Simulation summary

PBEsol predicts that neutral V(Mg) in MgLa2CBi (P4/mmm, #123) (40-atom supercell) (remark: doubtful) has a density of states N(E) averaged over approximately EF ± 0.4 eV of 0.410 states/eV per atom.
optB88-vdW predicts that neutral V(Cu) in IrCu2Al9 (P4/mmm, #123) (48-atom supercell) has a density of states N(E) averaged over approximately EF ± 0.4 eV of 0.326 states/eV per atom.
SOGGA11 gives neutral H(i) in CaZn (Cmcm, #63) (24-atom supercell) a density of states N(E) averaged over approximately EF ± 0.4 eV of 0.730 states/eV per atom.
rVV10 gives neutral Hf(Ta) in HfTaS2Te2 (P3m1, #156) (24-atom supercell) a density of states N(E) averaged over approximately EF ± 0.4 eV of 0.453 states/eV per atom.